DFT results

crystal	space group	system	theory	remark	result
free pair of neutral yttrium and xenon atoms	-	lowest-energy spin-unrestricted solution found	scalar-relativistic CCSD(T)	unlike r2SCAN's	excess of α over β electrons at an interatomic distance of 1.5 Å 1
NH* dissociation to H* and N* on the Rh(211) surface	-	-	harmonic transition-state theory on RPBE//rev-vdW-DF2	-	decadic logarithm of the forward rate coefficient in s⁻¹ at 200 °C 3.1; decadic logarithm of the forward rate coefficient in s⁻¹ at 300 °C 4.9; decadic logarithm of the forward rate coefficient in s⁻¹ at 400 °C 6.2; log₁₀(k_−1/s⁻¹), reverse step, per site with θ = 1 for each reacting adsorbate, T = 300 °C 2.8
the gas-phase dissociative electron attachment e⁻ + TaF5(PH3) → TaF4(PH3) + F⁻	-	-	r2SCAN-D4//ωB97X-D3(BJ)	not checked against measurements	0 K thermochemical limit for the reaction 2.98 eV
dissociative attachment process e + Zr(SiH$_{3}$)Cl$_{3}$ → Cl⁻ + Zr(SiH$_{3}$)Cl$_{2}$ in the gas phase	-	-	PBE0-D3(BJ)//ωB97X-D3(BJ)	not checked against measurements	0 K thermochemical limit for the reaction 1.58 eV
Cu	Fm$\bar{3}$m	isolated [110] nanowire with a diameter of 1.02 nm, made, longitudinal transport at 300 K, 18 atoms per period	PBEsol on rescaled r2SCAN geometries	not checked against measurements	Sharvin conductance at a Fermi-level offset of -0.2 eV 12.5 G₀; Sharvin conductance at a Fermi-level offset of -0.1 eV 11.2 G₀; Sharvin conductance at a Fermi-level offset of +0.1 eV 11.3 G₀; Sharvin conductance at a Fermi-level offset of +0.2 eV 13.0 G₀
parallel bilayer of MgCl2 on H-MoTe2 in AbA AbC stacking	-	stacking listed bottom to top, anions in uppercase, layers strained to a common in-plane lattice constant	rev-vdW-DF2	not checked against measurements; sensitive to the choice of valence shells	ΔE relative to AbA BcA stacking 49.29 meV per unit cell; distance from the top atomic plane of the lower layer to the bottom atomic plane of the upper layer 3.919 angstrom
the gas-phase reaction Si(NMe2)3(OH) → Si(NMe2)2(OH) + NMe2	-	-	ωB97M-V//PBE0-D3(BJ)	not checked against measurements	bond-breaking enthalpy at 298 K 424.5 kJ mol⁻¹; Δ$_{r}$G (298 K, 1 bar) 364 kJ mol⁻¹; Δ$_{r}$G (500 K, 1 bar) 322 kJ mol⁻¹; Δ$_{r}$G (700 K, 1 bar) 282 kJ mol⁻¹
InGaZnO$_{4}$ in the amorphous state	-	Ga atom (neighbours O at 1.85, 1.85 and 1.85 Å; H at 1.65 Å; nearest metal Zn at 3.03 Å; 1.65 Å from the defect) at an O vacancy holding one H (charge +1; as H on metal; the missing O was bonded to 2 Ga and 1 Zn; nearest metals Ga at 1.8 Å, Zn at 1.8 Å, Ga at 2.9 Å, Zn at 3.8 Å and Ga at 3.9 Å)	r2SCAN ΔSCF	not checked against measurements; a learned potential made the glass; without the cell's charged background, about 0.2 eV higher per unit of positive charge	Ga 2p binding energy relative to the average for gallium in the defect-free film 0.56 eV